Relaxed structures from a DFT study of Cu on Si's site at the Si core of the Frank partial of vacancy type in SiC (P63mc)

They can include metastable forms and reference structures, such as a clean host or a free molecule. Learned potentials proposed many of the starting structures, and made any amorphous part.

The defect in the dipole's cell (C360CuSi359, net moment 1 μB), relaxed in r2SCAN:
720
Lattice="15.9459 -19.0004 0.0069 16.0182 19.0004 0.1043 0 0 12.3107" pbc="T T T"
C 15.934 -9.076 0.032
Si 19.471 -8.437 0.048
C 21.251 -8.998 0.051
C 14.196 -6.49 0.05
C 19.479 -6.549 0.069
Si 15.982 -5.931 0.067
Si 21.233 -5.869 0.071
C 16.033 -4.06 0.102
C 21.25 -4.003 0.089
C 10.711 -3.707 0.067
Si 17.796 -3.438 0.106
Si 12.551 -3.337 0.102
C 17.878 -1.564 0.144
Si 21.352 -0.921 0.133
C 8.991 2.863 0.12
C 19.489 3.427 0.145
Si 21.241 4.007 0.124
Si 16.034 4.058 0.15
C 10.689 5.603 0.116
Si 7.116 5.744 0.066
C 16.011 5.931 0.122
C 21.272 5.861 0.101
Si 12.458 6.374 0.118
Si 17.77 6.574 0.113
C 7.125 7.652 0.065
C 12.467 8.253 0.097
C 17.768 8.466 0.091
Si 10.659 8.68 0.087
Si 15.991 9.08 0.091
C 10.662 10.563 0.066
C 12.696 -1.511 0.184
Si 10.984 -0.871 0.234
Si 16.137 -0.935 0.156
C 16.135 0.931 0.189
Si 14.396 1.55 0.205
Si 19.535 1.559 0.201
C 14.297 3.41 0.161
Si 10.736 3.744 0.154
C 11.048 0.917 0.293
C 21.277 0.916 0.264
Si 9.227 1.023 0.398
Si 6.355 0.232 1.224
C 25.223 0.393 1.227
C 4.492 -0.356 1.347
C 8 -3.316 1.407
C 2.627 -2.9 1.447
Si 4.456 -2.304 1.419
Si 0.785 0.324 1.429
C 16.778 -16.754 1.473
C 18.615 -14.201 1.521
C 13.222 -14.045 1.505
Si 15.023 -13.493 1.517
Si 20.404 -13.52 1.548
C 15.036 -11.573 1.544
C 9.725 -11.106 1.521
Si 13.279 -10.829 1.539
C 7.944 -8.386 1.503
Si 11.512 -8.149 1.54
C 6.165 -5.672 1.478
Si 7.97 -5.223 1.463
Si 24.188 -1.093 1.53
C 30.888 -0.306 1.544
Si 27.144 0.546 1.506
C 6.349 2.285 1.48
Si 2.661 2.877 1.471
C 20.399 -11.59 1.574
Si 18.605 -10.998 1.562
C 18.597 -9.098 1.581
C 13.263 -8.934 1.557
C 23.923 -8.749 1.601
Si 16.828 -8.459 1.577
Si 22.117 -8.308 1.595
C 16.844 -6.568 1.603
C 22.117 -6.438 1.607
C 11.52 -6.266 1.557
Si 18.61 -5.938 1.612
Si 13.339 -5.833 1.591
Si 23.864 -5.713 1.598
C 18.649 -4.064 1.639
C 13.4 -3.983 1.636
C 23.842 -3.889 1.595
Si 15.184 -3.419 1.647
Si 20.399 -3.407 1.637
Si 9.819 -3.011 1.609
Si 25.492 -2.978 1.59
C 29.105 -2.931 1.571
C 27.342 2.511 1.578
Si 29.171 3.019 1.586
Si 8.039 3.306 1.632
Si 23.875 3.76 1.596
C 8.028 5.216 1.618
C 23.925 5.628 1.593
Si 25.743 5.989 1.608
Si 9.776 6.095 1.646
Si 20.416 6.512 1.643
C 9.796 7.98 1.628
Si 7.981 8.372 1.606
C 15.122 8.424 1.634
C 20.417 8.394 1.623
Si 23.993 8.723 1.611
Si 13.328 8.942 1.631
Si 18.655 9.08 1.625
C 13.317 10.842 1.609
C 18.641 10.978 1.607
Si 11.509 11.299 1.603
Si 22.202 11.417 1.603
Si 16.857 11.635 1.605
C 11.493 13.217 1.591
C 16.84 13.557 1.585
Si 13.215 14.091 1.584
Si 18.638 14.175 1.578
Si 14.968 16.756 1.559
C 15.282 -1.554 1.693
C 20.498 -1.543 1.676
Si 13.554 -0.916 1.721
Si 18.738 -0.938 1.687
C 18.717 0.93 1.742
Si 16.971 1.563 1.727
C 11.683 3.32 1.704
C 16.901 3.439 1.692
C 22.073 3.381 1.667
Si 13.413 3.989 1.695
Si 18.645 4.06 1.685
C 13.373 5.841 1.662
C 18.642 5.934 1.656
Si 15.126 6.537 1.657
C 9.953 -1.18 1.802
C 13.575 0.926 1.754
Si 11.833 1.506 1.806
Si 22.129 1.565 1.791
C 8.767 -0.069 2.046
C 7.284 -0.558 2.61
Si 7.181 -2.509 2.901
Si 3.564 0.306 2.919
Cu 24.399 1.17 2.876
C 14.035 -16.693 3.012
Si 15.868 -16.099 3.018
C 15.909 -14.174 3.05
Si 12.365 -13.315 3.049
Si 8.846 -7.849 3.042
C 8.833 -5.949 3.02
Si 5.313 -4.945 3.009
C 5.346 -3.001 2.969
C 1.717 -0.324 2.957
C 3.585 2.237 3.001
Si 5.403 2.907 3.027
Si 17.709 -13.557 3.064
C 17.714 -11.638 3.094
C 12.374 -11.395 3.073
Si 15.939 -10.972 3.088
Si 21.263 -10.887 3.122
Si 10.631 -10.574 3.062
C 15.934 -9.075 3.109
C 21.251 -8.998 3.129
C 10.598 -8.68 3.072
Si 14.176 -8.368 3.101
Si 19.472 -8.436 3.126
Si 24.796 -8.043 3.141
C 14.196 -6.489 3.127
C 19.481 -6.547 3.147
C 24.796 -6.17 3.137
Si 15.982 -5.931 3.144
Si 10.661 -5.572 3.095
Si 26.514 -5.267 3.135
C 10.711 -3.708 3.144
Si 22.998 -3.323 3.14
C 26.483 -3.323 3.128
Si 28.157 -2.322 3.105
C 23.168 -1.433 3.119
C 28.051 -0.269 3.053
Si 29.954 0.356 3.08
C 24.65 3.098 3.142
Si 26.5 3.272 3.137
C 5.381 4.87 3.08
C 26.579 5.223 3.144
Si 7.116 5.744 3.144
Si 23.078 6.326 3.144
C 7.125 7.652 3.142
C 23.076 8.204 3.148
C 10.661 10.564 3.144
C 21.303 10.849 3.145
C 15.973 10.983 3.148
Si 14.173 11.554 3.144
Si 19.538 11.589 3.142
C 14.145 13.496 3.125
C 19.528 13.509 3.121
Si 15.927 14.19 3.12
C 15.901 16.118 3.099
Si 17.726 16.752 3.087
Si 21.236 -5.868 3.15
C 16.033 -4.06 3.179
C 21.257 -4.001 3.168
Si 17.797 -3.438 3.183
Si 12.551 -3.337 3.179
C 17.879 -1.564 3.22
Si 16.138 -0.936 3.233
Si 21.381 -0.92 3.214
C 8.991 2.863 3.197
C 14.299 3.41 3.238
C 19.502 3.425 3.228
Si 10.736 3.744 3.231
Si 21.255 3.998 3.229
Si 16.036 4.058 3.227
C 10.689 5.603 3.193
C 16.012 5.931 3.199
C 21.277 5.854 3.184
Si 12.458 6.374 3.196
Si 17.771 6.573 3.192
C 12.467 8.253 3.174
C 17.768 8.465 3.168
Si 10.658 8.68 3.165
Si 21.322 8.958 3.157
Si 15.991 9.08 3.168
C 12.695 -1.511 3.261
Si 10.984 -0.871 3.312
C 16.137 0.93 3.264
C 21.371 0.921 3.343
Si 14.398 1.55 3.282
Si 19.579 1.56 3.279
C 11.048 0.917 3.37
Si 9.226 1.023 3.476
Si 6.355 0.232 4.301
C 4.492 -0.356 4.424
Si 7.97 -5.222 4.541
C 7.999 -3.316 4.484
C 2.627 -2.9 4.524
Si 4.456 -2.304 4.497
Si 0.787 0.324 4.506
C 25.353 0.412 4.535
Si 2.662 2.877 4.549
C 16.78 -16.753 4.55
C 18.615 -14.201 4.599
C 13.229 -14.039 4.583
Si 15.027 -13.489 4.593
Si 20.404 -13.519 4.626
C 15.038 -11.571 4.621
C 9.728 -11.1 4.599
Si 18.605 -10.998 4.639
Si 13.281 -10.827 4.614
C 13.263 -8.933 4.632
C 7.944 -8.385 4.581
Si 11.512 -8.149 4.617
C 11.52 -6.266 4.634
C 6.165 -5.672 4.555
C 29.108 -2.931 4.648
Si 24.248 -1.075 4.627
C 30.892 -0.306 4.621
Si 27.208 0.52 4.598
C 6.349 2.285 4.557
Si 14.971 16.757 4.636
C 20.399 -11.589 4.652
C 18.597 -9.097 4.658
C 23.923 -8.749 4.678
Si 16.828 -8.458 4.654
Si 22.117 -8.307 4.673
C 16.845 -6.568 4.68
C 22.118 -6.438 4.686
Si 18.611 -5.937 4.689
Si 13.339 -5.833 4.668
Si 23.866 -5.713 4.68
C 18.651 -4.062 4.715
C 13.4 -3.983 4.714
C 23.849 -3.891 4.678
Si 15.185 -3.419 4.724
Si 20.401 -3.403 4.714
Si 9.818 -3.011 4.687
Si 25.499 -2.979 4.676
C 20.503 -1.538 4.747
C 27.37 2.514 4.658
Si 29.183 3.025 4.661
Si 8.039 3.306 4.71
Si 23.874 3.803 4.678
C 8.028 5.216 4.696
C 23.926 5.655 4.682
C 13.372 5.841 4.739
C 18.642 5.933 4.733
Si 25.748 5.998 4.686
Si 9.776 6.095 4.724
Si 15.126 6.537 4.734
Si 20.416 6.512 4.722
C 9.796 7.98 4.706
Si 7.981 8.372 4.683
C 15.122 8.424 4.711
C 20.417 8.394 4.7
Si 23.993 8.724 4.689
Si 13.328 8.942 4.709
Si 18.655 9.08 4.703
C 13.317 10.843 4.686
C 18.641 10.978 4.685
Si 11.509 11.3 4.68
Si 22.202 11.418 4.681
Si 16.857 11.635 4.683
C 11.493 13.219 4.666
C 16.84 13.557 4.663
Si 13.216 14.092 4.66
Si 18.638 14.176 4.656
C 15.282 -1.554 4.769
Si 13.554 -0.916 4.798
Si 18.743 -0.938 4.76
C 13.575 0.926 4.83
C 18.729 0.929 4.806
Si 16.978 1.563 4.795
C 11.683 3.32 4.782
C 16.902 3.439 4.768
C 22.09 3.361 4.774
Si 13.413 3.989 4.772
Si 18.646 4.057 4.765
C 9.953 -1.18 4.88
Si 11.834 1.506 4.883
Si 22.228 1.519 4.963
C 8.767 -0.069 5.123
C 7.284 -0.558 5.688
Si 24.518 1.273 5.929
C 5.346 -3.001 6.047
Si 7.181 -2.508 5.978
C 1.718 -0.324 6.035
Si 3.565 0.306 5.997
C 14.042 -16.692 6.09
Si 15.872 -16.098 6.096
C 15.911 -14.172 6.127
Si 17.71 -13.556 6.141
Si 12.38 -13.297 6.126
Si 10.635 -10.569 6.14
C 10.599 -8.677 6.15
Si 8.846 -7.848 6.119
C 8.833 -5.948 6.097
Si 5.312 -4.945 6.086
C 28.092 -0.273 6.145
C 3.585 2.238 6.079
Si 5.403 2.908 6.105
C 17.715 -11.637 6.171
C 12.382 -11.383 6.151
Si 15.94 -10.97 6.165
Si 21.263 -10.887 6.199
C 15.934 -9.074 6.186
C 21.251 -8.998 6.206
Si 14.176 -8.368 6.178
Si 19.472 -8.436 6.203
Si 24.797 -8.043 6.219
C 14.196 -6.489 6.204
C 19.481 -6.547 6.225
C 24.8 -6.171 6.217
Si 15.982 -5.931 6.222
Si 21.236 -5.866 6.228
Si 10.662 -5.571 6.173
Si 26.521 -5.266 6.215
C 21.255 -3.998 6.245
C 10.711 -3.707 6.222
Si 22.994 -3.312 6.214
C 26.495 -3.333 6.209
Si 28.166 -2.327 6.187
C 23.162 -1.42 6.187
Si 29.969 0.354 6.166
C 24.703 3.099 6.192
Si 26.547 3.326 6.2
C 5.382 4.871 6.158
C 26.601 5.25 6.221
Si 7.116 5.744 6.222
Si 23.072 6.336 6.225
C 7.126 7.652 6.22
C 23.074 8.21 6.229
C 17.768 8.465 6.246
Si 10.659 8.68 6.242
Si 21.32 8.961 6.235
Si 15.991 9.08 6.246
C 10.662 10.563 6.221
C 21.303 10.851 6.223
C 15.973 10.983 6.225
Si 14.173 11.554 6.221
Si 19.537 11.59 6.22
C 14.145 13.495 6.203
C 19.527 13.51 6.199
Si 15.927 14.19 6.198
C 15.902 16.118 6.178
Si 17.727 16.752 6.165
C 16.034 -4.059 6.256
Si 17.798 -3.437 6.26
Si 12.551 -3.337 6.257
C 17.881 -1.563 6.294
C 12.695 -1.511 6.338
Si 16.14 -0.935 6.308
Si 21.367 -0.911 6.298
C 16.14 0.931 6.335
C 8.991 2.863 6.275
C 14.298 3.409 6.314
C 19.493 3.423 6.308
Si 10.736 3.744 6.308
Si 21.248 3.993 6.302
Si 16.035 4.057 6.304
C 10.689 5.603 6.271
C 16.011 5.93 6.276
C 21.274 5.855 6.263
Si 12.458 6.374 6.273
Si 17.771 6.573 6.268
C 12.467 8.253 6.252
Si 10.984 -0.871 6.389
C 11.048 0.917 6.447
C 21.288 0.917 6.438
Si 14.399 1.55 6.356
Si 19.556 1.553 6.366
Si 9.227 1.023 6.553
Si 6.355 0.232 7.379
C 4.492 -0.356 7.503
C 25.27 0.463 7.53
C 16.782 -16.752 7.629
C 6.165 -5.671 7.633
Si 7.97 -5.222 7.618
C 8 -3.315 7.562
C 2.627 -2.9 7.602
Si 4.456 -2.304 7.575
Si 0.791 0.324 7.587
C 6.349 2.285 7.635
Si 2.663 2.878 7.627
C 18.616 -14.2 7.677
C 13.232 -14.037 7.66
Si 15.029 -13.488 7.671
Si 20.404 -13.519 7.704
C 15.04 -11.57 7.699
C 20.399 -11.589 7.729
C 9.729 -11.096 7.677
Si 18.605 -10.997 7.717
Si 13.284 -10.822 7.693
C 18.597 -9.097 7.736
C 13.264 -8.93 7.711
Si 16.828 -8.458 7.732
C 7.944 -8.383 7.659
Si 11.513 -8.147 7.695
C 11.52 -6.265 7.712
Si 13.34 -5.833 7.746
C 29.112 -2.935 7.729
Si 24.233 -1.095 7.698
C 30.902 -0.306 7.704
Si 27.194 0.53 7.65
C 27.368 2.522 7.73
Si 29.188 3.027 7.738
Si 23.88 3.804 7.741
C 11.495 13.215 7.746
C 16.84 13.557 7.741
Si 13.217 14.09 7.74
Si 18.637 14.176 7.733
Si 14.974 16.756 7.716
C 23.923 -8.749 7.756
Si 22.117 -8.307 7.75
C 16.844 -6.568 7.758
C 22.117 -6.438 7.763
Si 18.609 -5.938 7.767
Si 23.865 -5.711 7.755
C 18.648 -4.064 7.793
C 13.4 -3.983 7.791
C 23.845 -3.891 7.752
Si 15.185 -3.418 7.801
Si 20.398 -3.405 7.792
Si 9.819 -3.011 7.764
Si 25.496 -2.973 7.75
C 15.283 -1.553 7.845
C 20.493 -1.544 7.828
Si 18.736 -0.936 7.839
Si 8.039 3.306 7.788
C 16.896 3.439 7.847
C 22.093 3.362 7.842
Si 13.412 3.989 7.849
Si 18.641 4.058 7.841
C 8.028 5.216 7.774
C 23.931 5.651 7.751
C 13.372 5.84 7.816
C 18.639 5.934 7.811
Si 25.753 6.005 7.762
Si 9.777 6.095 7.801
Si 15.125 6.537 7.811
Si 20.413 6.513 7.798
C 9.796 7.98 7.784
Si 7.981 8.372 7.761
C 15.123 8.423 7.789
C 20.415 8.395 7.778
Si 23.993 8.727 7.767
Si 13.328 8.941 7.786
Si 18.654 9.081 7.78
C 13.318 10.842 7.764
C 18.64 10.979 7.763
Si 11.51 11.299 7.758
Si 22.202 11.419 7.759
Si 16.857 11.635 7.76
Si 13.555 -0.916 7.874
C 13.576 0.926 7.905
C 18.702 0.929 7.891
Si 16.965 1.563 7.877
C 11.682 3.32 7.859
C 9.954 -1.18 7.957
Si 11.834 1.506 7.96
Si 22.174 1.515 8.02
C 8.768 -0.069 8.201
C 7.284 -0.558 8.766
Si 24.48 1.28 8.991
C 5.346 -3.001 9.124
Si 7.181 -2.508 9.056
C 1.718 -0.324 9.116
Si 3.565 0.306 9.076
C 14.04 -16.692 9.168
Si 15.871 -16.098 9.174
C 15.911 -14.173 9.205
Si 17.71 -13.557 9.219
Si 12.38 -13.298 9.203
C 17.715 -11.638 9.249
C 12.382 -11.383 9.228
Si 15.94 -10.97 9.244
Si 10.635 -10.568 9.218
C 10.599 -8.676 9.228
Si 8.846 -7.847 9.198
C 8.833 -5.947 9.176
Si 5.313 -4.945 9.164
C 28.067 -0.271 9.209
Si 29.962 0.355 9.237
C 3.585 2.238 9.157
Si 5.403 2.908 9.183
C 5.381 4.87 9.236
Si 17.727 16.752 9.244
Si 21.263 -10.887 9.277
C 15.934 -9.075 9.264
C 21.251 -8.998 9.284
Si 14.177 -8.367 9.257
Si 19.471 -8.436 9.281
Si 24.797 -8.043 9.296
C 14.196 -6.489 9.283
C 19.48 -6.548 9.302
C 24.799 -6.171 9.293
Si 15.981 -5.931 9.3
Si 21.235 -5.867 9.305
Si 10.662 -5.571 9.251
Si 26.52 -5.266 9.291
C 16.032 -4.06 9.334
C 21.252 -4.001 9.323
C 10.712 -3.707 9.3
Si 17.795 -3.438 9.337
Si 12.552 -3.336 9.335
Si 22.99 -3.317 9.289
C 26.492 -3.336 9.286
Si 28.159 -2.331 9.262
C 23.153 -1.423 9.263
C 24.696 3.097 9.259
Si 26.542 3.325 9.275
C 26.599 5.249 9.297
C 10.689 5.603 9.349
Si 7.116 5.744 9.3
C 21.274 5.856 9.337
Si 23.073 6.333 9.299
Si 17.769 6.574 9.346
C 7.126 7.652 9.298
C 23.075 8.208 9.305
C 12.468 8.252 9.33
C 17.767 8.466 9.324
Si 10.659 8.68 9.32
Si 21.32 8.961 9.312
Si 15.99 9.08 9.324
C 10.662 10.562 9.299
C 21.303 10.851 9.3
C 15.973 10.983 9.303
Si 14.173 11.554 9.3
Si 19.537 11.59 9.298
C 14.146 13.495 9.282
C 19.528 13.509 9.277
Si 15.928 14.189 9.277
C 15.903 16.118 9.258
C 17.875 -1.564 9.373
C 12.697 -1.511 9.416
Si 16.136 -0.935 9.387
Si 21.359 -0.914 9.372
C 16.131 0.93 9.418
Si 14.394 1.55 9.436
Si 19.54 1.554 9.439
C 8.991 2.863 9.353
C 14.295 3.41 9.393
C 19.491 3.424 9.382
Si 10.736 3.744 9.386
Si 21.247 3.996 9.371
Si 16.032 4.058 9.381
C 16.01 5.931 9.354
Si 12.458 6.374 9.351
Si 10.985 -0.871 9.467
C 11.049 0.917 9.525
C 21.271 0.915 9.513
Si 9.227 1.023 9.631
Si 6.356 0.232 10.457
C 8 -3.315 10.64
C 4.493 -0.356 10.58
C 25.258 0.454 10.554
C 16.779 -16.753 10.707
C 13.229 -14.039 10.738
Si 15.027 -13.49 10.749
C 7.944 -8.385 10.736
C 6.165 -5.672 10.711
Si 7.971 -5.222 10.696
C 2.627 -2.9 10.68
Si 4.457 -2.304 10.653
Si 0.785 0.324 10.664
Si 27.18 0.528 10.718
C 6.349 2.285 10.713
Si 2.661 2.877 10.705
C 18.615 -14.201 10.755
Si 20.404 -13.52 10.782
C 15.039 -11.571 10.777
C 20.399 -11.59 10.807
C 9.729 -11.099 10.753
Si 18.605 -10.998 10.795
Si 13.283 -10.824 10.772
C 18.596 -9.098 10.814
C 13.264 -8.931 10.789
C 23.923 -8.749 10.833
Si 16.828 -8.459 10.81
Si 22.117 -8.308 10.828
Si 11.512 -8.148 10.774
C 16.843 -6.569 10.835
C 22.116 -6.44 10.841
C 11.52 -6.265 10.791
Si 18.609 -5.939 10.844
Si 13.339 -5.833 10.824
Si 23.864 -5.714 10.831
C 23.842 -3.894 10.829
Si 9.819 -3.011 10.842
Si 25.493 -2.975 10.825
C 29.106 -2.931 10.807
Si 24.225 -1.102 10.768
C 30.887 -0.306 10.781
C 27.361 2.518 10.805
Si 29.182 3.024 10.815
Si 23.876 3.802 10.815
C 23.93 5.648 10.827
Si 25.751 6.002 10.839
Si 7.981 8.372 10.839
Si 23.993 8.725 10.845
C 13.318 10.842 10.842
C 18.64 10.979 10.84
Si 11.509 11.298 10.836
Si 22.202 11.418 10.837
Si 16.857 11.635 10.838
C 11.494 13.215 10.825
C 16.84 13.557 10.819
Si 13.215 14.09 10.818
Si 18.638 14.176 10.811
Si 14.969 16.756 10.794
C 18.646 -4.065 10.871
C 13.4 -3.983 10.869
Si 15.185 -3.418 10.879
Si 20.395 -3.407 10.868
C 15.282 -1.553 10.926
C 20.485 -1.545 10.903
Si 18.73 -0.938 10.916
Si 8.039 3.306 10.865
C 11.682 3.32 10.937
C 16.895 3.44 10.923
C 22.088 3.365 10.912
Si 13.412 3.989 10.928
Si 18.638 4.06 10.914
C 8.029 5.216 10.851
C 13.372 5.841 10.895
C 18.639 5.935 10.887
Si 9.777 6.095 10.879
Si 15.125 6.537 10.89
Si 20.413 6.516 10.872
C 9.796 7.979 10.861
C 15.122 8.423 10.867
C 20.416 8.396 10.854
Si 13.328 8.941 10.864
Si 18.654 9.081 10.858
C 9.954 -1.18 11.035
Si 13.555 -0.916 10.954
C 13.575 0.926 10.987
C 18.697 0.928 10.97
Si 11.833 1.506 11.039
Si 16.96 1.564 10.957
Si 22.172 1.518 11.072
C 8.768 -0.069 11.278
C 7.284 -0.558 11.843
Si 24.48 1.262 12.027
Si 7.181 -2.508 12.134
C 14.031 -16.693 12.247
Si 5.313 -4.945 12.242
C 5.346 -3.001 12.202
C 1.716 -0.324 12.191
Si 3.565 0.306 12.153
C 3.585 2.237 12.235
Si 15.866 -16.099 12.252
C 15.908 -14.174 12.284
Si 17.708 -13.558 12.297
Si 12.374 -13.303 12.281
C 17.714 -11.638 12.327
C 12.379 -11.388 12.305
Si 15.938 -10.972 12.322
Si 10.633 -10.573 12.297
C 10.598 -8.679 12.306
Si 14.176 -8.369 12.336
Si 8.846 -7.848 12.275
C 8.833 -5.948 12.253
Si 10.662 -5.572 12.329
Si 28.151 -2.327 12.34
C 23.136 -1.43 12.333
C 28.035 -0.27 12.29
Si 29.95 0.357 12.318
Si 5.403 2.907 12.261
C 24.689 3.079 12.33
C 5.381 4.87 12.313
C 15.901 16.118 12.334
Si 17.726 16.751 12.321
Si 21.262 -10.887 12.355
Si 24.797 -8.043 12.373
C 24.798 -6.172 12.37
Si 26.517 -5.268 12.369
Si 22.985 -3.321 12.363
C 26.486 -3.334 12.364
Si 26.532 3.318 12.353
C 26.594 5.241 12.374
Si 23.075 6.327 12.378
C 23.076 8.204 12.382
Si 21.321 8.958 12.39
C 21.303 10.849 12.378
C 15.973 10.983 12.381
Si 14.173 11.554 12.377
Si 19.538 11.589 12.375
C 14.145 13.495 12.359
C 19.528 13.509 12.354
Si 15.927 14.189 12.354
